Simulation summary

compound; space group; case; method; remark; result
a-HfO2 slab with 6.7 surface OH per nm²; -; reaction Hf(MeCp)2Me(OMe) → Hf(MeCp)2(OMe)* + Me* (Hf(MeCp)2Me(OMe) = methoxo(methyl)bis(methylcyclopentadienyl)hafnium), slab cell with a surface area of 1.19 nm²; optB88-vdW//r²SCAN+rVV10; "not checked against measurements; one patch of a glass that a learned potential made; other bonds change too"; reaction energy (from the separated reactants to the adsorbed products) -1.02 eV
gas-phase reaction Zr(NHtBu)4 → Zr(NHtBu)3 + NHtBu; -; -; ωB97M-V//PBE0-D3(BJ); not checked against measurements; "bond dissociation enthalpy at 298 K 394.4 kJ/mol; Gibbs energy of reaction at 298 K and 1 bar 335 kJ/mol; Gibbs energy of reaction at 500 K and 1 bar 292 kJ/mol; Gibbs energy of reaction at 700 K and 1 bar 249 kJ/mol"
diamond-cubic Ge; -; substitutional Nb (Nb_Ge), overall spin moment 1 μB when the defect charge is 0, 2 μB when it is -1; DD-r²SCAN + one-dimensional multiphonon theory with HSE06 coupling; "other routes probably dominate; such values missed their lab check badly, and real capture can be far faster"; direct multiphonon capture cross-section at 300 K (hole capture at charge -1) 8.1e-19 cm²
Si-I; -; substitutional Pd (Pd_Si), charge +1, spin 1/2, about C3v symmetry, nucleus: Si with 4 Si at 2.34 to 2.35 Å, 2.34 Å from the atom with the most spin, mean of 3 alike; DD-PBE0 on HSE06 geometries; the isotropic part lacks core polarization; "isotropic ²⁹Si hyperfine coupling a 3.08 MHz; axial ²⁹Si hyperfine coupling b (A∥ = a + 2b) -1.64 MHz"
Cl/Si(001)-(2×1) with one subsurface P atom under the active site; -; reaction H(g) + Cl* → HCl(g) (abstraction by a radical) at a surface Si atom, lateral cell area of 2.36 nm²; r²SCAN+rVV10; -; "zero-point correction to the activation barrier (from the adsorbed state) -0.01 eV; zero-point correction to the transition-state energy (relative to the separated reactants) 0.02 eV; zero-point correction to the adsorption energy before reaction 0.03 eV; zero-point correction to the reaction energy (from the separated reactants to the separated products) 0.13 eV"
a-InGaZnO4 at a low density of 4.75 g/cm³; -; O atom (of those within 4 Å) whose 1s level changes most at interstitial H (charge -1); HSE06 ΔSCF on r²SCAN geometries; "not checked against measurements; a learned potential made the glass; without the cell's charged background, about 0.2 eV higher per unit of positive charge; some sites aren't minima in HSE06; some sites include a lasting rearrangement of the glass; most sites probably have a lower form"; "core-level O 1s binding-energy shift (relative to its element's mean in the defect-free film, mean over the 3 sites where it's bonded to 2 In, 1 Ga and 1 Zn) -0.02 eV; core-level O 1s binding-energy shift (relative to its element's mean in the defect-free film, mean over the 4 sites where it's bonded to 2 In and 1 Zn) -0.80 eV; core-level O 1s binding-energy shift (relative to its element's mean in the defect-free film, mean over the 7 sites where it's bonded to 1 In, 1 Ga and 1 Zn) -0.72 eV"
clean (110) facet of W; -; "reaction [C2H5O]* + HfCl4 → Cl* + [C2H5O]HfCl3 at a full inhibitor layer of ethanol (bound by EtOH → C2H5O* + ½ H2; 6.7 per nm²), less one molecule per cell,, supercell area 1.48 nm², p_gas = 10 Pa"; transition-state theory on rev-vdW-DF2//r²SCAN+rVV10; "not checked against measurements; from a constrained structure, not a true saddle; the reference layer relaxed to a lower form; the separated products may be too high; the top may be a constrained point on the way into the layer; with estimated vibrations"; "log10 of the net rate per site in s⁻¹, ignoring competing reactions (150 °C) -12.3; log10 of the net rate per site in s⁻¹, ignoring competing reactions (250 °C) -10.1; log10 of the net rate per site in s⁻¹, ignoring competing reactions (350 °C) -8.6"
4H-SiC; P6_3mc; defect pair of O at the C position and Ge at the Si position (O_C–Ge_Si), 4H, q = 0, C1 defect symmetry; r²SCAN; -; "mean distance from O to 2 Si neighbours (for the defect's O) 1.674 Å; net spin moment 0 μB"